Calculated properties

- BaMg (space group Pm$\bar{3}$m): isotropic Eliashberg theory in PBEsol isotropic Eliashberg T$_{c}$ 0.0 K
- WMoB$_{2}$ (space group Amm2): DFT (r2SCAN) theoretical density 12.13 g/cm³, energy above the convex hull of competing phases 13 meV/atom, E$_{coh}$ 6.94 eV per atom, total density of states (TDOS) at E$_{F}$ 0.40 per eV per atom
- ZrH$_{3}$ (space group Pm$\bar{3}$n): DFT (r2SCAN) magnetic moment 0.00 μB/atom
- Tl$_{4}$ZnCl$_{6}$ (space group R$\bar{3}$c): r2SCAN+rVV10 magnetic moment 0.00 μB/atom